First-principles data

compound & symmetry & system & functional & remark & ΔE$_{sub}$ [eV] \\
\hline
HgSbP & P3m1, #156 & S dopant on a P site, 1 out of 24 & BLYP & doubtful: it includes the strain energy of another functional's geometry & 0.00 \\
PdNb$_{2}$S$_{6}$ & C2/m, #12 & P dopant on a S site (site 1 of 3), 1 out of 18 & rVV10 & - & 1.59 \\
TiCu2Al4 & R3m & Sc substituting for Ti, 1 in 4 & PET-OMAD-S (machine-learned potential) & - & 0.48 \\
CdHg3Te4 & P-4m2 & Au substituting for Hg (site 2 of 2), 1 in 12 & r²SCAN & - & 0.66 \\
thortveitite-type Sc2Ge2O7 & C2/m & Bi substituting for Ge, 1 in 6 & GGA-PBEsol & - & 3.96 \\
Hf$_{2}$Ge & I4/mcm, #140 & Zr dopant on a Hf site, 1 out of 16 & MS2 & doubtful: it includes the strain energy of another functional's geometry & -0.15 \\
CdI2-type SiS$_{2}$ & - & Nb dopant on a Si site, 1 out of 9 & r²SCAN+D3(BJ) & - & -0.31 \\
MgZn$_{3}$Se$_{2}$Te$_{2}$ & P3m1, #156 & Fe dopant on a Zn site (next to 1 Se and 3 Te), 1 out of 12 & r²SCAN & doubtful: the run may have ended in a false, metastable or unconverged electronic or spin state & 1.47 \\
angelellite (Fe$_{4}$As$_{2}$O$_{11}$) & P$\bar{1}$, #2 & Sn dopant on a Fe site (site 2 of 2), 1 out of 8 & r²SCAN & not the ground state; doubtful & -0.36 \\
Hg$_{2}$ZnSTe$_{2}$ & I$\bar{4}$m2, #119 & Sb dopant on a S site, 1 out of 5 & PET-OMat-S (machine-learned potential) & - & 0.75 \\
Mg2Cd4SSe5 & Pm & Te substituting for Se (site 1 of 5), 1 in 10 & r²SCAN & - & 0.69 \\
Gd$_{3}$TaO$_{7}$ & C222$_{1}$, #20 & F dopant on an O site (site 3 of 5), 1 out of 28 & GGA-PBEsol & - & 0.19 \\
CrN & I4/mmm, #139 & Mn dopant on a Cr site, 1 out of 16 & r²SCAN & - & 0.69 \\
Ti$_{2}$InN & R$\bar{3}$m, #166 & Ga dopant on an In site, 1 out of 7 & HSE & - & -0.40 \\
Ca2Au3Bi & P6/mmm & Na substituting for Ca (next to 12 Au and 2 Ca), 1 in 12 & PET-OMat-S (machine-learned potential) & - & 1.71 \\
CaBiO2I & Cmcm & F substituting for O, 1 in 12 & LDA & doubtful: it includes the strain energy of another functional's geometry & 0.28 \\
trigonal GeSb$_{4}$Te$_{7}$ & - & Mg dopant on a Sb site (site 1 of 2), 1 out of 16 & LDA & doubtful: it includes the strain energy of another functional's geometry & -1.45 \\
triclinic NbS$_{3}$ & - & W dopant on a Nb site (site 2 of 2), 1 out of 8 & MACE-MPA-0+D3(BJ) (machine-learned potential) & doubtful & 1.96 \\
Ti$_{5}$In$_{2}$N$_{3}$ & R$\bar{3}$m, #166 & Ge dopant on an In site, 1 out of 8 & r²SCAN & - & -0.05 \\
Ta$_{2}$O$_{5}$ & Cmmm, #65 & Re dopant on a Ta site, 1 out of 8 & r²SCAN & doubtful & 5.78 \\
Ba$_{2}$GeBi$_{2}$ & C2/m, #12 & Ca dopant on a Ba site (10-fold site), 1 out of 12 & HSE & - & 0.81 \\
Cu$_{2}$ZnSiS$_{4}$ & Pmn2$_{1}$, #31 & In dopant on a Zn site, 1 out of 4 & r²SCAN+D3(BJ) & - & 1.71 \\
Y2NiZn & Fm-3m & Co substituting for Ni, 1 in 8 & HSE & - & 0.98 \\
Cu$_{2}$ZnGeTe$_{4}$ & I$\bar{4}$, #82 & Sn dopant on a Te site, 1 out of 16 & r²SCAN & doubtful & 1.43 \\